Computed values

Q: What does r²SCAN+U give for Ba3Mo2O8 (C2)?
A: The magnetic moment per atom is 0.00 μB/atom.

Q: What does DD-r²SCANH with spin-orbit coupling give for Sr6CaSn(BO3)6 (R-3)?
A: The DD-r²SCANH Eg(min. direct) − Eg(fundamental) is 0.07 eV.